DFT results

PBE0-D3(BJ)//ωB97X-D3(BJ) gives the gas-phase ion-pair formation e⁻ + MnCp(OH) → MnCp⁺ + OH⁻ + e⁻ (remark: not checked against measurements) a thermochemical threshold energy at 0 K of 9.17 eV.
rev-vdW-DF2 gives outward migration of nitrogen at Ir(111) (N coverage 5.2 nm⁻² (3 per cell), least strongly bound atom, lowest-energy site at depth 2.15–4.3 Å → lowest-energy subsurface site at depth ≤ 2.15 Å, others stay on the surface) (remark: not checked against measurements) an overall barrier (without zero-point energy) of 2.07 eV, a zero-point correction to the barrier of -0.03 eV and a rate prefactor (300 °C) of 9.1e+12 s⁻¹.
HSE06 predicts that molecular O₂ trapped interstitially in an amorphous In/Ga/Zn oxide, In:Ga:Zn = 1:1:2 (mean over sites next to voids) (remark: a learned potential made the glass; not checked against measurements, and a related check on crystals missed) has a transition level below conduction band (0/-2) of 0.55 eV, a transition level below conduction band (0/-1) of 0.58 eV and a transition level below conduction band (-1/-2) of 0.53 eV.
r2SCAN on r2SCAN+rVV10 geometries gives a surface O atom (bonded to Ga, and to Ta of the adsorbate; 1.0 Å below the adsorbate-free surface's top heavy atom) beside reacted TaCl5 (split into Cl4Ta (on In and O) and Cl (on Ga)) on amorphous InGaZnO₄ with 6.9 OH groups/nm² (areal coverage of 0.86 per square nanometer) (remark: one small patch, and a learned potential made the glass; the surface is metastable, as it has a lower form; other products may be lower) a Bader charge of O (ground state) of -1.17 e and a Bader charge of O (with the core hole, counting its charge) of -0.74 e.
RPBE//rev-vdW-DF2 predicts that single-atom Br adsorbate on the Mo(111) facet (remark: the same calculation in rev-vdW-DF2 missed its lab check) has an adsorption energy (negative if bound) of -3.54 eV and a formation energy (against HBr(g) and H2(g)) of -1.95 eV.
RPBE//rev-vdW-DF2 gives C/ε-TaN(101̄1) (atomic adlayer, N-terminated substrate) (A = 1.12 nm²) (remark: not checked against measurements; lies above a mixture of thinner and denser layers in rev-vdW-DF2) a mean formation energy per adsorbate (4.5 per nm², against CH4(g) and H2(g)) of 2.54 eV and a mean formation energy per adsorbate (5.4 per nm², against CH4(g) and H2(g)) of 2.71 eV.
harmonic transition-state theory on optB88-vdW//rev-vdW-DF2 predicts that AlHCl* → AlCl* + H* on Al/Co-terminated CoAl(110) (remark: the same calculation in rev-vdW-DF2 missed its lab check on barriers) has a log10 of the backward rate constant in s⁻¹ (300 °C, per site at unit coverages) of 11.7.
r²SCAN gives wurtzite AlN with 41.7% Sc on the cation sublattice ((0001) thin film under +2% biaxial strain, one quasirandom Al₂₈Sc₂₀N₄₈ supercell) (remark: not checked against measurements) a static permittivity perpendicular to c (at fixed strain) of 10.11 and a static permittivity along c (at fixed strain) of 17.07.
transition-state theory on PBEsol predicts that a single Ru adatom at a B step of stepped Ru(0001) (triangular microfacet, every third step-edge site being Zn) (remark: the same calculation in r2SCAN+rVV10 missed its lab check on barriers; functionals disagree on its spin; the added element's arrangement is assumed) has a rate per path of hopping on the terrace (25 °C) of 0.033 s⁻¹, a rate per path of hopping on the terrace (100 °C) of 22 s⁻¹, a rate per path of hopping on the terrace (250 °C) of 35000 s⁻¹ and a rate per path of hopping on the terrace (400 °C) of 2.1e+06 s⁻¹.
HSE06 predicts that the As_O defect in monoclinic gallium sesquioxide (at the O site with 4 Ga neighbors (average distance 2.01 Å), spin moment 0 μB in the +3 charge state and 1 μB in the +2 charge state, with the +2 charge state in a metastable structure) (remark: it has rearranged away from the named sites; one charge is never the lowest (negative U); the host also self-traps holes; such energies were too low in their lab check) has a vertical emission energy if radiative (hole capture at charge +2) of 1.60 eV.
HSE06 predicts that oxygen vacancy (V_O) close to the interface between amorphous Al₂O₃ and amorphous InGaZn₄O₇ (5.2 Å into the amorphous Al2O3 from interface 1, total charge +1, reaction: H in the O vacancy → the vacancy + H on a nearby anion) (remark: one path at one site in one model; the products have a lower arrangement; not checked against measurements) has a reaction energy (final less initial state) of 2.58 eV.
PBEsol gives layered hexagonal (held flat) GaN with In on 33.3% of the cation sites (clamped to the wurtzite phase's (0001) plane at +3% biaxial strain, one quasi-random Ga32In16N48 cell) (remark: not checked against measurements) an energy relative to the wurtzite film of 366.5 meV per formula unit.
B2GP-PLYP-D3(BJ)//ωB97X-D3(BJ) predicts that the gas-phase ion-pair formation e⁻ + n-Si4H10 → Si2H5⁺ + Si2H5⁻ + e⁻ (parent molecule: tetrasilane) (remark: not checked against measurements) has a thermochemical threshold energy at 0 K of 8.99 eV.
r²SCAN predicts that Co on Si's site in Si2N2O (Cmc21) (in its lowest form at each charge) (remark: not checked against measurements) has a relaxation volume (charge -2, Fermi level at the valence band top) of 15.5 Å³ and a relaxation volume (charge -2, Fermi level at the conduction band bottom) of -5.8 Å³.
rev-vdW-DF2//r2SCAN+rVV10 gives initially bare NiAl(110), after adsorbing 4.3 Cl per nm² (0.92 nm² cell) (remark: r2SCAN+rVV10 missed its lab check on level shifts) a work function of 4.99 eV and a change in work function from the unmodified surface of 0.10 eV.
r2SCAN on HSE06 geometries gives Al on Si's site next to As on Si's site in alpha-quartz SiO2 (P3221) (charge +1, spin 1/2, about C1 symmetry, nucleus: Al with 4 O at 1.68 to 1.81 Å, part of the defect, 1.81 Å from the atom with the most spin) (remark: HSE06, which gave the structure, may spread the hole too far; the isotropic part lacks core polarization) an isotropic ²⁷Al hyperfine coupling a of -26.3 MHz and an axial ²⁷Al hyperfine coupling b (A∥ = a + 2b) of 0.41 MHz.
optB88-vdW//rev-vdW-DF2 predicts that Si(CH₃)(OH) on W(110) (remark: the same calculation in rev-vdW-DF2 missed its lab check) has a formation energy (against CH4(g), SiH4(g), H2O(g) and H2(g)) of -2.08 eV.
PBEsol on r2SCAN geometries predicts that Ti on Ta's site in amorphous Ta50N32O18 (mean over sites) (remark: not checked against measurements; a learned potential made the glass) has a substitution energy (against bulk Ti and bulk Ta) of -1.16 eV.
r2SCAN+rVV10 predicts that H2 adsorbed on amorphous WO3 with 4.1 OH per nm² (a model of tungsten's native oxide) (1.46 nm² cell) (remark: one patch of a glass that a learned potential made) has a change in the cell's dipole moment on adsorption (positive if its positive end points outward) of 0.02 e Å, a zero-point correction to the adsorption energy of 0.07 eV and a harmonic entropy of adsorption (250 °C, 1 bar) of -82 J/(mol K).
B2GP-PLYP-D3(BJ)//ωB97X-D3(BJ) gives the gas-phase dissociative electron attachment e⁻ + ZnMe(SMe) → ZnMe + SMe⁻ (remark: not checked against measurements) a thermochemical threshold energy at 0 K of 1.63 eV.
ωB97M-V//PBE0-D3(BJ) predicts that the gas-phase reaction Zr(OMe)4 + NH3 → Zr(NH2)(OMe)3 + MeOH (remark: not checked against measurements; the saddle lies below the separated products; the barrier from the reactants' complex may be much higher) has an activation enthalpy at 298 K (one step, from separated reactants) of 40.4 kJ/mol, a Gibbs energy of activation at 298 K and 1 bar (one step, from separated reactants) of 82 kJ/mol, a Gibbs energy of activation at 500 K and 1 bar (one step, from separated reactants) of 109 kJ/mol and a Gibbs energy of activation at 700 K and 1 bar (one step, from separated reactants) of 136 kJ/mol.
CCSD(T)//ωB97X-D3(BJ) gives vapor-phase Co(CO)(NO)(PH₃) splitting into neutral Co(CO)(NO) and PH₃ fragments (remark: not checked against measurements; some of this molecule's thresholds have a large triples correction) a bond dissociation energy at 0 K of 1.40 eV.
HSE06 gives wurtzite-phase AlN in which phosphorus occupies 2.08% of the anion positions (Al₄₈PN₄₇ supercell, cell shape and volume relaxed to zero stress) a longitudinal sound speed along c at open circuit of 11.07 km/s.
RPBE//r2SCAN+rVV10 gives the reaction C5H7O2* + H2O → Hacac + OH* at a full inhibitor layer of acetylacetone (enol) (bound by Hacac → C5H7O2* + ½ H2; 3.4 per nm²) on pristine TiN(100) (supercell area of 1.78 nm²) (remark: r2SCAN+rVV10 missed its lab check on layers' densities and losses) a reaction energy (from the separated reactants to the adsorbed products) of 0.71 eV, a reaction energy (from the separated reactants to the separated products) of -1.07 eV and a desorption energy of the gaseous product of -1.78 eV.
ωB97M-V without VV10//ωB97X-D3(BJ) gives gaseous Sr(allyl) (name: (allyl)strontium) a dipole moment of 1.51 D.
r2SCAN+rVV10 gives the reaction N-[C2H6ClSi]* + HfCl4 → N-HfCl3* + [C2H6ClSi]Cl at a full inhibitor layer of dichlorodimethylsilane (bound by SiMe2Cl2 + H* → SiC2H6Cl* + HCl; 2.6 per nm²) on amorphous Si₃N₄ surface with 4.3 NH₂ nm⁻² and 4.3 NH nm⁻² (supercell area of 1.16 nm²) (remark: one patch of a glass that a learned potential made; the slab has a lower form) a reacting Si-Cl distance at the transition state of 2.25 Å, a reacting Hf-N distance at the transition state of 2.15 Å, a reacting Si-N distance at the transition state of 2.52 Å and a reacting Hf-Cl distance at the transition state of 2.52 Å.
HSE06 predicts that an O vacancy near the interface of amorphous HfO2 on amorphous InGaZnO4 (2.4 Å into the amorphous InGaZnO4 from interface 1) (remark: one site in one model; a metastable level; the glass itself may hold the carrier; includes a wider rearrangement of the stack; this method missed its lab check) has a transition level above valence band of amorphous InGaZnO4 (+1/0) of 2.39 eV.
harmonic transition-state theory on rev-vdW-DF2 predicts that the reaction TiF₄* + SiI₃* → TiF₃* + SiFI₃* on the Si-terminated C54-TiSi₂(111) surface (remark: this method missed its lab check on barriers; DFT didn't follow the whole path; further bonds break past the saddle) has a log10 of the forward rate constant in s⁻¹ (200 °C, per site at unit coverages) of 2.4, a log10 of the forward rate constant in s⁻¹ (300 °C, per site at unit coverages) of 4.0, a log10 of the forward rate constant in s⁻¹ (400 °C, per site at unit coverages) of 5.1 and a log10 of the backward rate constant in s⁻¹ (300 °C, per site at unit coverages) of 9.7.
HSE06-D3(BJ)//r2SCAN+rVV10 gives tricarbonyl(trimethylenemethane)ruthenium adsorbed on a full inhibitor layer of trimethoxy(propyl)silane (bound by Si(nPr)(OMe)3 + H* → SiC5H13O2* + CH4O; 2.0 per nm²) on amorphous TiO2 with 4.1 OH per nm² (1.46 nm² cell) (remark: not checked against measurements; one patch of a glass that a learned potential made) a molecular adsorption energy (negative if bound) of -0.70 eV.
r²SCAN predicts that an O atom (neighbours Ga at 1.94 Å (which has 4 O), Ga at 1.95 Å (4 O), Ga at 2.06 Å (5 O), Zn at 2.31 Å (5 O)) in amorphous InGaZnO_x (In/Ga/Zn molar ratio 1/4/1) (defect-free, melt-quenched sample 1) (remark: not checked against measurements; a learned potential made the glass) has an initial-state O 1s binding-energy shift (relative to its element's mean in the defect-free film) of 1.32 eV.
LAK on r2SCAN geometries predicts that an O atom (of a hydroxyl; neighbours Zn at 2.02 Å (which has 4 O), In at 2.13 Å (5 O), In at 2.52 Å (6 O); H at 1.014 Å; 1.01 Å from the defect) at interstitial H (charge +1; as a hydroxyl; nearest metals Zn at 2.5 Å, In at 2.5 Å, Ga at 2.6 Å, Zn at 2.7 Å and Zn at 3.0 Å) in amorphous InGaZnO_x (In/Ga/Zn molar ratio 5/1/6) (remark: such values missed their lab check; a learned potential made the glass; includes a lasting rearrangement of the glass; the sign means little, as η is near 1) has a quadrupole coupling C_Q of ¹⁷O of -3.61 MHz and a field-gradient asymmetry η of 0.90.
a collision-limit estimate on CCSD(T)//PBE0-D3(BJ) gives the gas-phase reaction PH2I → PH2 + I (remark: not checked against measurements) a log10 of an upper bound on the high-pressure rate constant in s⁻¹ (200 °C) of -6.6, a log10 of an upper bound on the high-pressure rate constant in s⁻¹ (300 °C) of -2.7 and a log10 of an upper bound on the high-pressure rate constant in s⁻¹ (400 °C) of 0.1.